Computed values

[rev-vdW-DF2] atomic Ni adsorbed on Al/Ni-terminated NiAl(110) precovered with 4.3 CN per nm², 0.94 nm² cell (remark: the search may have missed a lower arrangement of the layer): shortest bond from adsorbate Ni to surface Al = 2.37 Å, shortest bond from adsorbate Ni to surface Ni = 2.76 Å